DFT results

FeCo2Ni3 in C2/m by WC => magnetic moment 1.3 μB per atom
Cu12Sn3Sb in Pmm2, -1.5% biaxial strain in the (001) plane by GGA-PBE => density of states within about 0.4 eV of the Fermi level 0.255 states/eV per atom, mean in-plane stress, positive in tension -2.516 GPa